{"formula": "Sn2LaKO6", "sg": "P4/mmm, #123", "case": "(100)-plane biaxial strain: +0.8%", "xc": "PBEsol+D3", "theoretical smallest direct gap [eV]": 1.646}
{"formula": "Zr2CSi", "sg": "Pmmn, #59", "xc": "MACE-MPA-0 (machine-learned potential)", "formation energy [eV per atom]": -0.63}
{"formula": "AlB5N3P3", "sg": "P3m1, #156", "xc": "PET-OMat-S (machine-learned potential)", "remark": "doubtful: it includes the strain energy of another functional's geometry", "formation energy [eV per atom]": 0.14}
{"formula": "δ-TaN", "sg": "Fm-3m", "xc": "DFT-PBE", "remark": "doubtful", "density of states within about 0.2 eV of the Fermi level [states/eV per atom]": 0.381}